Simulation summary

formula	space group	system	functional	remark	magnetic moment [μ_B/atom]
MnZn₂WO₆	P1, no. 1	spins up-up-down	PBEsol+U	-	0.17
K2NiPbO4	P2/m	spins alternating (010) planes	HSE06	-	0.00
IrCo₄Ag	P3m1, no. 156	-	r²SCAN	-	1.30
LaRuMnSi2	I-4m2	-	HSE06	-	0.56
Sr2HfNiO6	P4/mmm	-0.75% biaxial strain in the (110) plane	r²SCAN	-	0.00
FeIr₄In₃	P4/mmm, no. 123	-2.4% biaxial strain in the (001) plane	r²SCAN	-	0.53
double perovskite LiLa₂OsO₆	-	-	PBEsol	-	0.30
Ag₂CuF₄	Cmce, no. 64	-	mTASK	-	0.14
Cu₂MnGeS₄	I-42m, no. 121	-	WC	-	0.62
Mn3Co4Ni5	Pmm2	-	LDA	-	0.88
Co5Ru4Ni	P3m1	-	r²SCAN	-	0.96
YCr2AlO6	R3	R3 order with 62% unlike pairs	HSEsol	not the ground state	0.60